Computed values

When a neutral Ge vacancy (3-fold site) in La3Pt4Ge4 (Immm) (33-atom cell, from the pure elements) is calculated with GGA-PBEsol, the formation energy is 2.33 eV. When Ho$_2$CF$_2$ (P-3m1) is calculated with GGA-PBEsol, the volume is 14.4 Å³/atom.